Computed values

compound	space group	functional	density of states N(E) averaged over approximately E_F ± 0.2 eV [states/eV per atom]
ScNb5 intermetallic	Cmmm	vdW-DF-cx	1.573